Crystal	Symmetry	System	Functional	S (n-type, 10²⁰ cm⁻³, 300 K, constant τ) [μV K⁻¹]	Seebeck coefficient at 300 K and a hole concentration of 10²⁰ cm⁻³ in the constant relaxation time approximation [μV K⁻¹]
As<sub>2</sub>Rh	P2<sub>1</sub>/c	temperature: 300, doping: 20	a constant relaxation time in r²SCAN with spin-orbit coupling	-186	162